We ran DD-PBE0 on HSE06 geometries on the carbon–fluorine complex (C$_{i}$–F$_{i}$) in 4H-silicon carbide (4H polytype, charge -2, spin 1/2, about Cs symmetry, nucleus: Si with 4 C at 1.84 to 1.89 Å, 4.39 Å from the atom with the most spin, mean of 2 alike) and found that its site spin magnetisation (Voronoi-cell integration) is 0.015 electrons.
We ran r2SCAN on HSE06 geometries on In on Si's site next to In on Si's site in diamond cubic Si in Fd-3m (charge -1, spin 1/2, about D3d symmetry, nucleus: In with 3 Si at 2.51 Å and 1 In at 2.78 Å, part of the defect and with the most spin, mean of 2 alike) and found that its site spin magnetisation (Voronoi-cell integration) is 0.241 electrons.
We ran DD-PBE0 on HSE06 geometries on molybdenum on the hafnium site (Mo$_{Hf}$) in m-hafnia (charge +1, spin 1/2, about C1 symmetry, nucleus: Mo with 7 O at 1.89 to 2.26 Å, part of the defect and with the most spin) and found that its site spin magnetisation (Voronoi-cell integration) is 0.822 electrons.